Crystal  Symmetry  Theory  Remark  ΔE_mix vs. P4/mmm ScCo2In and P4/mmm ScCo2Cd [meV/atom]
CdCo6In2Sc3  C2/m, #12  rev-vdW-DF2  doubtful: it includes the strain energy of another functional's geometry  -6.913